In2O [Pa-3, #205]; r2SCAN; mass per unit volume 4.97 g cm⁻³; energy relative to competing phases 699 meV atom⁻¹; E_coh per atom 2.87 eV per atom; N(E_F) 0.12 per eV per atom [measured: In2O (phase not stated): density 6.99 g/cm³]
KZr11N12 [P-3m1, #164]; r2SCAN; mass per unit volume 6.66 g cm⁻³; energy relative to competing phases 15 meV atom⁻¹; E_coh per atom 6.87 eV per atom; N(E_F) 0.25 per eV per atom